DFT results

According to DFT-PBEsol, SnIrMnTi in F-43m has a calculated min. direct gap of 0.218 eV.
At the DFT-r2SCAN level, Al<sub>2</sub>Ir in Fm-3m shows a mass per unit volume of 8.165 g/cm3, a nearest-neighbor distance averaged over all atoms of 2.533 Å, a cell length a of 5.851 Å and a ⟨d⟩ from the Ir site to its 8 NNs of 2.533 Å.
According to DFT-HSE06, CuRu<sub>5</sub>Nb<sub>4</sub> in C2/m has a cell volume per atom of 15.1 Å3/atom.
According to DFT-HSE06, Ni<sub>2</sub>CoRuSi<sub>8</sub> in R-3m (-3% uniaxial strain along [1-100], other dimensions held) has a density of states within about 0.4 eV of the Fermi energy of 0.201 states/eV per atom.